According to SCAN+rVV10, Hf4Ni4TlInSb2 [I-4] (remark: doubtful: it includes the strain energy of another functional's geometry) has a formation energy of -0.66 eV per atom.

According to MACE-MPA-0 (machine-learned potential), Y3Co2Sn3 [C2/m] has a formation energy of -0.52 eV per atom.

According to PBEsol, CdSiCl6 [R-3] has a formation energy of -1.04 eV per atom.

At the PBEsol level, Ba2C3 [Pnnm] shows a formation energy of 0.00 eV per atom.